First-principles data

1. AuZr2 in C2/m: r2SCAN meta-GGA width of hyperbolic range 0.00 eV, mean interband ε2 from 800 to 2500 nm 40